DFT results

formula, symmetry, system, theory, remark, result
monoclinic Y2MgF8, #12, +3% axial strain along [010] at fixed cross-section, PET-OMat-S (machine-learned potential), -, "energy relative to the unstrained cell 6.970 meV/atom; uniaxial stress, positive in tension 5.350 GPa"
rhombohedral Zr2CAs, #160, -, TPSS, -, volume 16 Å³/atom
tetragonal MgRb2SiO4, #121, -, r2SCAN, -, volume 16 Å³/atom
tetragonal Al4AsO3, #139, -, r2SCAN, -, density of states within about 0.2 eV of the Fermi level 0.313 states/eV per atom
rhombohedral NbScSr2O6, #148, -, r2SCAN, -, static permittivity 50
trigonal CuW2, #164, -, HISS+SOC, without LO-TO splitting, top optical phonon 205 cm-1
tetragonal Pt2Ti2Ca, #139, -, PBEsol+DMFT, -, largest lasting moment of a d shell in the paramagnet 0.129 μB; largest instantaneous moment of a d shell 1.637 μB; mass enhancement of the quasiparticles 1.128
triclinic Ga2TeSH2, #1, -, HSE06+D3(BJ), -, calculated band gap 2.2 eV
orthorhombic NiCoB2, #38, at a pressure of 12 GPa, r2SCAN, -, lattice constant a 2.936 Å; lattice constant b 2.849 Å; lattice constant c 7.143 Å; density 7.742 g/cm³; mean distance to the nearest neighbour 1.909 Å; shortest distance from Co to its first shell of neighbours 2.046 Å
rhombohedral VSrF6, #166, -, r2SCAN, -, largest spin moment on one atom 0.841 μB
tetragonal PdPtHf2, #123, -, r2SCAN, -, "resistivity times mean free path, ρλ (in the basal plane) 7.640 10⁻¹⁶ Ω m²; resistivity times mean free path, ρλ (along c) 7.281 10⁻¹⁶ Ω m²"
tetragonal CuRuCaSi2, #119, -, PBEsol, -, density of states within about 0.2 eV of the Fermi level 0.545 states/eV per atom; shear modulus (Hill average) 61.34 GPa; Young's modulus (Hill average) 157.1 GPa; elastic constant C11 185.2 GPa; elastic constant C12 71.32 GPa; elastic constant C13 93.34 GPa